DFT results

| Compound | Symmetry | Case | Method | Result |
|---|---|---|---|---|
| BeCd3S2Se2 | P3m1 | - | PW91 | hole mass (harmonic mean over directions) 0.355 m_e |
| GeHgIr4Mn2 | R-3m | (0001) plane strained biaxially by +3% | PET-OMat-S (machine-learned potential) | energy relative to the unstrained cell 27.20 meV/atom; mean in-plane stress, positive in tension 9.430 GPa |